DFT results

| compound | case | method | remark | formation energy [eV/atom] |
|---|---|---|---|---|
| GaTeCl | 2D sheet | rSCAN | doubtful: it includes the strain energy of another functional's geometry | -0.84 |